With DFT-r2SCAN, we obtain for F on O's site next to Zr on Hf's site in monoclinic HfO2 (P21/c) (charge -1, on the O site with 3 Hf at 2.04 to 2.14 Å, atom: Hf with 6 O at 2.03 to 2.22 Å and 1 F at 2.15 Å, 2.2 Å from the defect) a ground-state q_Bader(Hf) of 2.66 e.